Computed values

| compound | space group | method | electron band mass [m₀] |
|---|---|---|---|
| Tl2HfBr4F2 | C2/m, no. 12 | r²SCAN+rVV10 | 1.20 |
| IrBiP | P21/c, no. 14 | r²SCAN | 0.31 |
| GeMoO4 | I41md, no. 109 | r²SCAN+U | 0.93 |
| Hg2SiF6 | P-1 | r²SCAN+rVV10 | 2.10 |
| RbLaW2O8 (rubidium lanthanum tungstate) | C2/m, no. 12 | r²SCAN | 6.90 |
| KNa2AlP2 | Ibam, no. 72 | r²SCAN+rVV10 | 0.30 |
| BaIrCl6 | C2/c | r²SCAN+rVV10 | 28.00 |
| SmCoH6 | R-3m, no. 166 | r²SCAN | 0.67 |
| Cs2SeCl6 | Fm-3m | r²SCAN+rVV10 | 0.64 |
| Rb2ZnSnF6 | Fm-3m, no. 225 | r²SCAN | 0.72 |
| Fe2V3O8 | Cmc21, no. 36 | r²SCAN+U | 22.00 |
| Cu4P3Se4 | P-1 | r²SCAN | 0.55 |
| C8H18N2NiP2S2 | P21/c, no. 14 | r²SCAN+rVV10 | 11.00 |
| Cs2AgF3 | C2/c, no. 15 | r²SCAN | 0.67 |
| C3H3InO6 (indium formate) | P63, no. 173 | r²SCAN+rVV10 | 21.00 |
| NaHg2AcF8 | P2/m | r²SCAN | 0.56 |
| C30H22Br8Cd2N4O12 | P-1 | r²SCAN+rVV10 | 3.00 |
| NOClF4 | I4cm, no. 108 | r²SCAN+rVV10 | 3.20 |
| NaGa4I5 | I4/m, no. 87 | r²SCAN+rVV10 | 0.34 |
| C11H8Cl4N3ORe | P-1, no. 2 | r²SCAN+rVV10 | 6.30 |
| SrPuCl6 | R-3, no. 148 | r²SCAN+rVV10 | 38.00 |
| Fr4TlBr5 | I4, no. 79 | r²SCAN+rVV10 | 0.83 |
| EuLu2F8 | C2/m, no. 12 | r²SCAN | 0.60 |
| C8H7KO2Se | P21/c | r²SCAN+rVV10 | 22.00 |